* Ra2CeS4 (space group Pbam): r2SCAN+rVV10 electron density of states mass 37 m_e, effective density of conduction states at 300 K 5.7e+21 per cm³, distance to the next conduction band 0.00 eV, hole mass 3.1 m_e, hole density of states mass 3.8 m_e, effective density of valence states at 300 K 1.9e+20 per cm³
* Na2MoReO6 (space group P21/c): r2SCAN+U electron density of states mass 5.2 m_e, effective density of conduction states at 300 K 3e+20 per cm³, distance to the next conduction band of its spin 0.00 eV, hole mass 1.6 m_e, hole density of states mass 7.4 m_e, effective density of valence states at 300 K 5.1e+20 per cm³
* Rb2PrSmSe4 (space group P2/m): r2SCAN+rVV10 electron density of states mass 1.1 m_e, effective density of conduction states at 300 K 2.7e+19 per cm³, distance to the next conduction band 0.02 eV, hole mass 0.75 m_e, hole density of states mass 1.4 m_e, effective density of valence states at 300 K 4.4e+19 per cm³
* LaAlO3 (space group P-1): r2SCAN electron density of states mass 0.58 m_e, effective density of conduction states at 300 K 1.1e+19 per cm³, distance to the next conduction band 0.66 eV, hole mass 7.9 m_e, hole density of states mass 9.8 m_e, effective density of valence states at 300 K 7.7e+20 per cm³
* CaMnIn2Cl6 (space group R-3): r2SCAN+U+rVV10 electron density of states mass 1.2 m_e, effective density of conduction states at 300 K 3.4e+19 per cm³, distance to the next conduction band of its spin 0.19 eV, hole mass 2.1 m_e, hole density of states mass 7.1 m_e, effective density of valence states at 300 K 4.8e+20 per cm³
* YMoN3 (space group C2/c): r2SCAN electron density of states mass 2.8 m_e, effective density of conduction states at 300 K 1.2e+20 per cm³, distance to the next conduction band 0.00 eV, hole mass 1.1 m_e, hole density of states mass 1.4 m_e, effective density of valence states at 300 K 4.2e+19 per cm³
* K2NaYBr6 (space group P21/c): r2SCAN+rVV10 electron density of states mass 14 m_e, effective density of conduction states at 300 K 1.3e+21 per cm³, distance to the next conduction band 0.00 eV, hole mass 7.7 m_e, hole density of states mass 8.0 m_e, effective density of valence states at 300 K 5.6e+20 per cm³
* KMn(CO3)F (space group P-6c2): r2SCAN+U electron density of states mass 0.59 m_e, effective density of conduction states at 300 K 1.1e+19 per cm³, distance to the next conduction band of its spin 0.85 eV, hole mass 7.8 m_e, hole density of states mass 12 m_e, effective density of valence states at 300 K 1e+21 per cm³
* RbKSiSeS2 (space group C2/m): r2SCAN+rVV10 electron density of states mass 1.0 m_e, effective density of conduction states at 300 K 2.6e+19 per cm³, distance to the next conduction band 0.89 eV, hole mass 1.9 m_e, hole density of states mass 1.8 m_e, effective density of valence states at 300 K 6e+19 per cm³
* In(NO3)3·5H2O (space group C2/c): r2SCAN+rVV10 electron density of states mass 16 m_e, effective density of conduction states at 300 K 1.7e+21 per cm³, distance to the next conduction band 0.00 eV, hole mass 27 m_e, hole density of states mass 19 m_e, effective density of valence states at 300 K 2.1e+21 per cm³
* NaAg2InF6 (space group P21/c): r2SCAN electron density of states mass 0.50 m_e, effective density of conduction states at 300 K 8.8e+18 per cm³, distance to the next conduction band 2.30 eV, hole mass 15 m_e, hole density of states mass 12 m_e, effective density of valence states at 300 K 1.1e+21 per cm³
* CaCuScTe3 (space group P21/m): r2SCAN+rVV10 electron density of states mass 0.86 m_e, effective density of conduction states at 300 K 2e+19 per cm³, distance to the next conduction band 0.26 eV, hole mass 0.46 m_e, hole density of states mass 0.80 m_e, effective density of valence states at 300 K 1.8e+19 per cm³
* LiTl3Pa2Te6 (space group C2/m): r2SCAN+rVV10 electron density of states mass 7.9 m_e, effective density of conduction states at 300 K 5.6e+20 per cm³, distance to the next conduction band of its spin 0.00 eV, hole density of states mass 29 m_e, effective density of valence states at 300 K 3.9e+21 per cm³, distance to the next valence band of its spin 0.00 eV
* DyAgTe2 (space group P-421m): r2SCAN+rVV10 electron density of states mass 0.71 m_e, effective density of conduction states at 300 K 1.5e+19 per cm³, distance to the next conduction band 0.04 eV, hole mass 0.44 m_e, hole density of states mass 0.43 m_e, effective density of valence states at 300 K 7.1e+18 per cm³
* C12N2Br2F8 (space group P21/c): r2SCAN+rVV10 electron density of states mass 9.6 m_e, effective density of conduction states at 300 K 7.4e+20 per cm³, distance to the next conduction band 0.00 eV, hole density of states mass 27 m_e, effective density of valence states at 300 K 3.6e+21 per cm³, distance to the next valence band 0.00 eV
* Ba3WO6 (space group P1): r2SCAN electron density of states mass 2.6 m_e, effective density of conduction states at 300 K 1e+20 per cm³, distance to the next conduction band 0.04 eV, hole density of states mass 17 m_e, effective density of valence states at 300 K 1.8e+21 per cm³, distance to the next valence band 0.00 eV
* ErBiGeO5 (space group Pbca): r2SCAN electron density of states mass 0.54 m_e, effective density of conduction states at 300 K 9.9e+18 per cm³, distance to the next conduction band 0.32 eV, hole mass 4.6 m_e, hole density of states mass 6.1 m_e, effective density of valence states at 300 K 3.8e+20 per cm³
* TlErS2 (space group R-3m): r2SCAN+rVV10 electron density of states mass 2.1 m_e, effective density of conduction states at 300 K 7.5e+19 per cm³, distance to the next conduction band 0.27 eV, hole mass 0.36 m_e, hole density of states mass 0.41 m_e, effective density of valence states at 300 K 6.7e+18 per cm³
* C10H8N2O8 (space group P21/c): r2SCAN+rVV10 electron density of states mass 1.9 m_e, effective density of conduction states at 300 K 6.8e+19 per cm³, distance to the next conduction band 0.09 eV, hole mass 8.1 m_e, hole density of states mass 10 m_e, effective density of valence states at 300 K 8.3e+20 per cm³
* K2LaYTe4 (space group P2/m): r2SCAN+rVV10 electron density of states mass 0.90 m_e, effective density of conduction states at 300 K 2.1e+19 per cm³, distance to the next conduction band 0.05 eV, hole mass 0.66 m_e, hole density of states mass 1.0 m_e, effective density of valence states at 300 K 2.6e+19 per cm³
* HgTiTeO6 (space group P-31c): r2SCAN electron density of states mass 0.40 m_e, effective density of conduction states at 300 K 6.4e+18 per cm³, distance to the next conduction band 0.39 eV, hole mass 1.2 m_e, hole density of states mass 2.7 m_e, effective density of valence states at 300 K 1.1e+20 per cm³
* La2IrO6 (space group P21/c): r2SCAN electron density of states mass 3.3 m_e, effective density of conduction states at 300 K 1.5e+20 per cm³, distance to the next conduction band of its spin 0.09 eV, hole mass 8.7 m_e, hole density of states mass 11 m_e, effective density of valence states at 300 K 9.3e+20 per cm³
* Bi2S6O21 (space group P-1): r2SCAN electron density of states mass 4.2 m_e, effective density of conduction states at 300 K 2.2e+20 per cm³, distance to the next conduction band 0.01 eV, hole density of states mass 14 m_e, effective density of valence states at 300 K 1.4e+21 per cm³, distance to the next valence band 0.03 eV
* Fe2Ti3P6O24Te (space group P1): r2SCAN+U electron density of states mass 12 m_e, effective density of conduction states at 300 K 1.1e+21 per cm³, distance to the next conduction band of its spin 0.13 eV, distance to the conduction bottom of the other spin 0.16 eV, hole density of states mass 16 m_e, effective density of valence states at 300 K 1.5e+21 per cm³